{"compound": "MoO₃ (molybdic anhydride)", "space_group": "C2/m", "method": "r²SCAN+rVV10", "B_0 [GPa]": 44}